DFT results

At the RPBE level, a (111) slab of cobalt monoboride (Cmcm) (slab: large) shows a RPBE adsorption energy of H of -0.20 eV.

At the RPBE level, a (001) slab of ordered V4Ge0.5Si4.5As3 (Cm) shows a RPBE adsorption energy of H of -0.11 eV, a RPBE adsorption energy of S of -0.52 eV and a RPBE adsorption energy difference E_ads(H) − E_ads(S) of 0.41 eV.

At the RPBE level, a (210) slab of LaAg2Cd8Tl (I41/amd) (slab: large) (remark: relaxed again to a volume 9% larger than its try's) shows a RPBE adsorption energy of H of 0.04 eV, a DFT-RPBE CO adsorption energy of -0.59 eV and a RPBE adsorption energy difference ΔE_H − ΔE_CO of 0.63 eV.

At the RPBE level, a (001) slab of ScTiN2 (P4/nmm) (slab: large) shows a RPBE adsorption energy of H of 0.54 eV.